DFT results

| Formula | Symmetry | Functional | Atomic volume [Å3/atom] |
|---|---|---|---|
| Be<sub>8</sub>ZrTa<sub>3</sub> | Fmmm, #69 | HSE06 hybrid DFT | 11.8 |